First-principles data

orthorhombic IrCoSi2 [Pmc2_1, #26] was studied in DFT-PBE, where its length of lattice vector a equals 3.025 Å, its lattice parameter b equals 6.215 Å, its unit cell dimension c equals 5.491 Å, its D_calc equals 9.889 g/cm3, its mean NN distance equals 2.310 Å and its min. internuclear distance equals 2.271 Å.

Cl at the O position (next to 3 Mg and 1 Zn) in trigonal ordered Mg0.5Zn0.5O [P3m1, #156] (1-in-18 replacement) was studied in DFT-r2SCAN, where its length of lattice vector a equals 3.307 Å, its unit cell dimension c equals 5.210 Å, its mean dopant–neighbour distance over the 4 closest atoms equals 2.395 Å and its ΔV_atom/V_atom equals 4.438 %.

BiAl3O6 [R3] was studied in DFT-PBE, where its length of lattice vector a equals 5.142 Å and its unit cell dimension c equals 13.57 Å.

monoclinic YScGa2N4 [C2/m, #12] was studied in DFT-PBEsol, where its length of lattice vector a equals 5.528 Å, its lattice parameter b equals 3.192 Å, its unit cell dimension c equals 10.18 Å, its D_calc equals 6.189 g/cm3, its mean NN distance equals 2.205 Å and its avg. distance from Sc to its 6 NNs equals 2.229 Å.

trigonal WMoS3Te [P3m1, #156] was studied in PBE+D3(BJ), where its length of lattice vector a equals 3.230 Å and its unit cell dimension c equals 24.96 Å.

Within DFT-r2SCAN, orthorhombic Si4C3Ge [Amm2, #38] is found to have a length of lattice vector a of 3.206 Å, a lattice parameter b of 6.659 Å and a unit cell dimension c of 9.447 Å.

Within DFT-PBEsol, S at the N position (site 2 of 2) in delta-molybdenum mononitride [P6_3mc, #186] (1-in-16 replacement) is found to have a length of lattice vector a of 5.731 Å, a unit cell dimension c of 5.686 Å, a mean dopant–neighbour distance over the 6 closest atoms of 2.352 Å and a ΔV_atom/V_atom of 2.737 %.

Al at the Si position (site 3 of 4) in orthorhombic ordered Hf0.5Ti0.5Si2 [Amm2, #38] (x_Al = 12.5%) was studied in DFT-PBE, where its length of lattice vector a equals 3.640 Å, its lattice parameter b equals 3.651 Å, its unit cell dimension c equals 14.03 Å, its mean dopant–neighbour distance over the 8 closest atoms equals 2.690 Å and its ΔV_atom/V_atom equals 1.006 %.

monoclinic Sc2InAl3N6 [Cm, #8] was studied in DFT-r2SCAN, where its length of lattice vector a equals 10.11 Å, its lattice parameter b equals 3.047 Å and its unit cell dimension c equals 8.763 Å.

Mg at the Cd position (site 3 of 6) in trigonal ordered CdS0.5Se0.5 [P3m1, #156] (1-in-18 replacement) was studied in DFT-PBEsol, where its length of lattice vector a equals 4.208 Å, its unit cell dimension c equals 20.62 Å, its mean dopant–neighbour distance over the 4 closest atoms equals 2.507 Å and its ΔV_atom/V_atom equals -0.476 %.

Cl at the O position in t-zirconia (1-in-16 replacement) was studied in DFT-PBEsol, where its length of lattice vector a equals 3.643 Å, its unit cell dimension c equals 5.397 Å, its mean dopant–neighbour distance over the 2 closest atoms equals 2.417 Å and its ΔV_atom/V_atom equals 7.565 %.

Within DFT-PBE, Ga at the Zn position (site 4 of 5) in trigonal MnZn5O6 [P3m1, #156] (x_Ga = 20%) is found to have a length of lattice vector a of 3.325 Å, a unit cell dimension c of 16.09 Å, a mean dopant–neighbour distance over the 4 closest atoms of 1.987 Å and a ΔV_atom/V_atom of 2.391 %.

Within DFT-PBE, Mg2SnSiN4 [I-4] is found to have a length of lattice vector a of 4.741 Å, a unit cell dimension c of 8.887 Å, a D_calc of 4.179 g/cm3, a mean NN distance of 1.898 Å and a min. internuclear distance of 1.775 Å.

S at the P position (site 2 of 4) in monoclinic Al3P2As [Cm, #8] (x_S = 12.5%) was studied in DFT-PBE, where its length of lattice vector a equals 20.48 Å, its lattice parameter b equals 3.956 Å, its unit cell dimension c equals 6.819 Å, its mean dopant–neighbour distance over the 4 closest atoms equals 2.466 Å and its ΔV_atom/V_atom equals -0.431 %.

Within DFT-PBE, monoclinic PtPdSi2 [P2_1/m, #11] is found to have a length of lattice vector a of 5.647 Å, a lattice parameter b of 3.561 Å, a unit cell dimension c of 6.077 Å, a D_calc of 9.722 g/cm3, a mean NN distance of 2.451 Å and a conventional-cell β of 90.12 °.

W2CSi [P-6m2] was studied in DFT-PBEsol, where its length of lattice vector a equals 2.971 Å, its unit cell dimension c equals 6.505 Å, its D_calc equals 13.62 g/cm3, its mean NN distance equals 2.289 Å and its avg. distance from W to its 3 NNs equals 2.209 Å.